yttrium calcium oxoborate (space group Cm) by r²SCAN -> m*_h,b 2.5 mₑ, m_h* at 15° from [101] 2.9 mₑ, m_h* at 28° from [10−1] 21 mₑ
LaPd₈In₂ (space group C2/m) by r²SCAN -> avg. Im ε_inter for λ from 800 to 2500 nm 40
La₃YIn (space group Cmcm) by r²SCAN -> incompressibility 35 GPa
VW₂Mo (space group Fm-3m) by r²SCAN -> interband contribution to ε_2 at 0.5 eV 47, interband contribution to ε_2 at 0.75 eV 33, interband contribution to ε_2 at 1 eV 38, interband contribution to ε_2 at 1.25 eV 39, interband contribution to ε_2 at 1.5 eV 34, interband contribution to ε_2 at 2 eV 25